DFT results

| compound | symmetry | method | ΔH$_{f}$ [eV/atom] |
|---|---|---|---|
| Sr$_{2}$CuTaO$_{6}$ | C2/m | r2SCAN | -2.60 |
| YbFe$_{2}$O$_{4}$ | C2/m | r2SCAN+U | -2.27 |
| CrMnGaC | R3m | r2SCAN | -0.10 |
| CaZn3Al4 | P4/mmm | r2SCAN | -0.20 |
| MgGa2Sn | P4/mmm | r2SCAN | 0.03 |
| BaAlSi | P6$_{3}$/mmc | r2SCAN | -0.47 |
| V$_{2}$RuGe | Ama2 | r2SCAN | -0.44 |
| ReSbOF$_{10}$ | Cmmm | r2SCAN+rVV10 | -2.36 |
| AuSe$_{4}$S$_{2}$Cl$_{2}$ | P-1 | r2SCAN+rVV10 | -0.12 |
| Ba$_{2}$Ni$_{4}$CuSi$_{4}$ | C2/m | r2SCAN | -0.50 |
| Sc$_{2}$HfRh$_{3}$Ge$_{3}$ | Amm2 | r2SCAN | -1.02 |
| Ti$_{5}$Fe$_{7}$ | P-3m1 | r2SCAN | -0.17 |
| Bi$_{2}$CuAlS$_{5}$ | Cmc2$_{1}$ | r2SCAN | -0.57 |
| Ag$_{2}$Si$_{2}$O$_{5}$ | Pbcn | r2SCAN | -2.03 |
| ThCr2Si2-type TlCo$_{2}$Se$_{2}$ | I4/mmm | r2SCAN | -0.27 |
| Cs$_{2}$Cu$_{2}$P$_{6}$O$_{18}$·8H$_{2}$O | P-1 | r2SCAN+U | -1.73 |
| Mn$_{8}$Ru | I4/mmm | r2SCAN | -0.06 |
| Ni$_{5}$Pd$_{2}$Pt$_{5}$ | C2/m | r2SCAN | -0.06 |
| Zn$_{2}$NCl | I-42d | r2SCAN | -0.63 |
| C$_{14}$H$_{11}$ClO$_{2}$ | P-1 | r2SCAN+rVV10 | -0.16 |
| Ba$_{2}$NiPtO$_{6}$ | P-3m1 | r2SCAN+U | -1.84 |
| K$_{3}$Sc$_{3}$PaS$_{8}$ | R-3m | r2SCAN+rVV10 | -2.01 |
| Sn$_{2}$SBrCl | P2/c | r2SCAN+rVV10 | -0.75 |
| Ti4In5Al | P4/m | r2SCAN | -0.23 |
| Cs$_{2}$CaYbP$_{2}$ | P-4m2 | r2SCAN+rVV10 | -1.00 |
| Tb$_{4}$GaSbS$_{9}$ | Aea2 | r2SCAN | -1.81 |
| Pd$_{5}$Ag$_{7}$ | C2/m | r2SCAN | -0.07 |
| LaCoAuGe$_{2}$ | I-4m2 | r2SCAN | -0.57 |
| Sc2CoPd | P4/mmm | r2SCAN | -0.64 |
| C2H2AgN7O4 | P212121 | r2SCAN+rVV10 | 0.18 |
| KInUCl$_{6}$ | P-31c | r2SCAN+U | -1.90 |
| Y$_{3}$Ir$_{9}$Sn$_{3}$Si$_{2}$ | P-62m | r2SCAN | -0.75 |